Crystal, Space group, Method, Remark, Result, lab value
B4Nb, "P6_3/mmc, hexagonal", SevenNet-l3i5 (machine-learned potential), -, volume per atom 9 Å³ per atom, -
Ni3S, Cmcm, MACE-MPA-0 (machine-learned potential), doubtful: it relaxed to a cell whose proportions differ from the given one's by over 8%, Voigt–Reuss–Hill shear modulus 42.63 GPa; polycrystalline Young's modulus (Hill) 114.1 GPa; Poisson's ratio from the Hill-averaged bulk and shear moduli 0.338; aggregate compressional wave velocity VP 4.951 km/s; S-wave velocity of the polycrystalline material 2.448 km/s; Debye temperature ΘD from the average sound velocity 355.9 K, -
TiPdGe, F-43m, vdW-DF-C09, -, directionally averaged hole effective mass (harmonic mean) 0.813 m_e, -
CaWO4, I41/a, optB88-vdW, -, ΔEf -3.0 eV atom⁻¹, formation enthalpy = -1623 kJ/mol (298 K)
CdMg2O4Zn, "I-42m, tetragonal", DFT (LDA), -, theoretical energy gap 1.4 eV, -
AgCuLa2, "Amm2, orthorhombic", DFT-r2SCAN, -, average DOS within approximately ±0.2 eV of the Fermi level 0.878 states/eV per atom; Fermi velocity averaged over the Fermi surface 3.006 10⁵ m/s, -
AlMg2O8Sc3, "R-3m, rhombohedral", DFT-PBEsol, -, compression modulus 160 GPa, -
Ga3IrY2, "Cm, monoclinic", PET-OMAD-S (machine-learned potential), -, volume per atom 19 Å³ per atom, -